DFT results

| compound | system | theory | remark | stable charge state q for EF anywhere in the Si₀.₅Ge₀.₅ band gap [e] |
|---|---|---|---|---|
| a Si dangling bond (backed by three O) with Sb in place of the Si near the interface of SiO2 on Si0.5Ge0.5(001) strained to Si | 3.2 Å into the amorphous SiO2 from interface 2 | HISS | one site in one model; shallow levels aren't counted | 0.00 |